DFT results

HSE06 run on Ge4Se3S [P-1], Cl on Se's site, an ordered alloy, on the 2i site with 3 Ge neighbours at a mean 2.56 Å finished: minimum Cl–Ge interatomic distance in charge state +1 = 2.50 angstrom, displacement of Cl from the lattice site in charge state +1 = 0.21 angstrom, minimum Cl–Ge interatomic distance in charge state -1 = 2.37 angstrom, displacement of Cl from the lattice site in charge state -1 = 0.25 angstrom